PET-OMat-S (machine-learned potential) gives Ga2Al3As4Sb [R3m] (+3.6% biaxial strain in the (10-10) plane) an energy relative to the unstrained cell of 23.54 meV/atom and a mean in-plane stress, positive in tension of 3.985 GPa.
r²SCAN+D3(BJ) gives GaAlNP [Pmm2, no. 25] (-2% equibiaxial strain in (001)) an energy relative to the unstrained cell of 7.589 meV/atom and a mean in-plane stress, positive in tension of -4.102 GPa.
SevenNet-l3i5 (machine-learned potential) predicts that TiMo₂NiGe₈ [Pm, no. 6] (-2% equibiaxial strain in (010)) has an energy relative to the unstrained cell of 4.510 meV/atom and a mean in-plane stress, positive in tension of -2.173 GPa.
GGA-PBEsol gives ordered InGa₀.₅Al₀.₅O₃ [R3, no. 146] (+3% axial strain along [112̄0] at fixed cross-section) an energy relative to the unstrained cell of 9.469 meV/atom and a uniaxial stress, positive in tension of 9.671 GPa.
PET-OMAD-S (machine-learned potential) predicts that TiNb2N3 [P4/mmm] (+2.25% shear strain between [110] and [001]) has an energy relative to the unstrained cell of 1.786 meV/atom and a shear stress of 2.403 GPa.
PBE+U predicts that ordered Mg₀.₇₅Zn₀.₂₅O [Pm3̄m, no. 221] (+1% axial strain along [110] at fixed cross-section) has an energy relative to the unstrained cell of 0.583 meV/atom and a uniaxial stress, positive in tension of 2.992 GPa.
GGA-PBEsol gives NiAl₅ [C2/m, no. 12] (+4.5% equibiaxial strain in (001)) (remark: doubtful) an energy relative to the unstrained cell of 25.26 meV/atom.
EAM (force field) predicts that Cu₂AuAg [Pmm2, no. 25] (-0.5% equibiaxial strain in (001)) has an energy relative to the unstrained cell of 0.371 meV/atom and a mean in-plane stress, positive in tension of -0.809 GPa.
PET-OMat-S (machine-learned potential) gives NaFeO₂ [C2/m, no. 12] (+0.75% equibiaxial strain in (001)) an energy relative to the unstrained cell of 1.191 meV/atom and a mean in-plane stress, positive in tension of 2.272 GPa.
rigid-ion Morse (force field) predicts that sillimanite (Al₂SiO₅) ((100) biaxial strain, ε∥ = +3%, ε⊥ = 0) has an energy relative to the unstrained cell of 24.41 meV/atom and a mean in-plane stress, positive in tension of 12.18 GPa.
MACE-MPA-0 (machine-learned potential) gives CrMoN₂ [P3̄m1, no. 164] ((112̄0) biaxial strain, ε∥ = -2.25%, ε⊥ = 0) an energy relative to the unstrained cell of 30.77 meV/atom and a mean in-plane stress, positive in tension of -24.89 GPa.
WC predicts that Ba₂H₃NO₆ [P6̄2m, no. 189] ((0001) biaxial strain, ε∥ = +3.6%, ε⊥ = 0) has an energy relative to the unstrained cell of 12.19 meV/atom and a mean in-plane stress, positive in tension of 3.929 GPa.
MACE-MPA-0 (machine-learned potential) predicts that RuNiSi₂ [P2₁, no. 4] (uniaxial strain ∥ [001]: -1%) has an energy relative to the unstrained cell of 0.755 meV/atom and a uniaxial stress, positive in tension of -1.998 GPa.
GFN1-xTB (tight binding) gives ordered In₀.₂₅Ga₀.₇₅P [R3m, no. 160] (+2.4% axial strain along [11̄00] at fixed cross-section) an energy relative to the unstrained cell of 4.907 meV/atom and a uniaxial stress, positive in tension of 2.776 GPa.
PET-OMAD-S (machine-learned potential) gives PdNiGe₂ [P2₁/m, no. 11] (+2% equibiaxial strain in (001)) an energy relative to the unstrained cell of 6.321 meV/atom and a mean in-plane stress, positive in tension of 3.388 GPa.
GFN1-xTB (tight binding) predicts that InGa₅N₆ [Cm, no. 8] (uniaxial strain ∥ [100]: +2%) has an energy relative to the unstrained cell of 2.044 meV/atom and a uniaxial stress, positive in tension of 2.420 GPa.
PET-OMat-S (machine-learned potential) gives Pb₂ZrSnSe₆ [Cm, no. 8] (+2.25% shear deformation between [100] and [010]) an energy relative to the unstrained cell of 0.531 meV/atom and a shear stress of 0.220 GPa.
PET-OMat-S (machine-learned potential) predicts that BaTe₃ [P4̄2₁m, no. 113] (+2.4% axial strain along [100] at fixed cross-section) has an energy relative to the unstrained cell of 2.629 meV/atom and a uniaxial stress, positive in tension of 0.995 GPa.
PET-OMat-S (machine-learned potential) gives 14H-SiC [P3m1] (+2% biaxial strain in the (0001) plane) an energy relative to the unstrained cell of 14.17 meV/atom and a mean in-plane stress, positive in tension of 10.36 GPa.
SevenNet-0 (machine-learned potential) gives CdAl2Se2Te2 [C2] (-1.5% biaxial strain in the (001) plane) an energy relative to the unstrained cell of 2.511 meV/atom and a mean in-plane stress, positive in tension of -0.911 GPa.
vdW-DF predicts that Cs₄RhCuC₄ [P3̄m1, no. 164] ((112̄0) biaxial strain, ε∥ = +4.5%, ε⊥ = 0) has an energy relative to the unstrained cell of 41.30 meV/atom and a mean in-plane stress, positive in tension of 4.254 GPa.
rVV10 gives ordered GaTe₀.₂₅Se₀.₇₅ [P3m1, no. 156] (uniaxial strain ∥ [112̄0]: +2.25%) an energy relative to the unstrained cell of 2.766 meV/atom and a uniaxial stress, positive in tension of 1.423 GPa.
PBE+D3(BJ) predicts that WSTe [P-6m2] (+3.6% uniaxial strain along [11-20]) has an energy relative to the unstrained cell of 13.39 meV/atom and a uniaxial stress, positive in tension of 5.726 GPa.
GGA-PBEsol gives Ta₂NbN₃ [P6̄, no. 174] (-1% equibiaxial strain in (101̄0)) an energy relative to the unstrained cell of 4.898 meV/atom and a mean in-plane stress, positive in tension of -6.630 GPa.
GGA-PBE predicts that Au₂CuSn₃ [Cmc2₁, no. 36] (-1% equibiaxial strain in (001)) (remark: doubtful) has an energy relative to the unstrained cell of 2.160 meV/atom.
PET-OMat-S (machine-learned potential) gives ordered In₀.₅Al₀.₅P₀.₅Sb₀.₅ [R3m, no. 160] (-1.2% equibiaxial strain in (0001)) an energy relative to the unstrained cell of 2.198 meV/atom and a mean in-plane stress, positive in tension of -1.065 GPa.
r²SCAN gives ordered KCl₀.₅Br₀.₅ [R3̄m, no. 166] (-0.5% equibiaxial strain in (0001)) an energy relative to the unstrained cell of 0.187 meV/atom and a mean in-plane stress, positive in tension of -0.124 GPa.
PET-OMat-S (machine-learned potential) gives ReMn₂Cu₃Al₆ [C2/m, no. 12] (+4.5% axial strain along [001] at fixed cross-section) an energy relative to the unstrained cell of 16.70 meV/atom and a uniaxial stress, positive in tension of 8.146 GPa.
PET-OMat-S+D3(BJ) (machine-learned potential) predicts that ordered WSe₁.₇₅Te₀.₂₅ [Cm, no. 8] (-2.4% equibiaxial strain in (100)) has an energy relative to the unstrained cell of 16.00 meV/atom and a mean in-plane stress, positive in tension of -5.414 GPa.
SevenNet-0+D3(BJ) (machine-learned potential) gives In2AlN3 [P3m1] (-2% biaxial strain in the (10-10) plane) an energy relative to the unstrained cell of 8.847 meV/atom and a mean in-plane stress, positive in tension of -5.170 GPa.
MACE-MPA-0 (machine-learned potential) gives a nanosheet of V₂MoO₈ (uniaxial Δa/a0 = -0.5%, with a the shortest lattice vector) an energy relative to the unstrained cell of 0.128 meV/atom and a uniaxial stress, positive in tension of -0.264 N/m.
PET-OMat-S (machine-learned potential) predicts that Ti₂NbAl₅ [Pmm2, no. 25] (-1% equibiaxial strain in (100)) has an energy relative to the unstrained cell of 1.833 meV/atom and a mean in-plane stress, positive in tension of -1.864 GPa.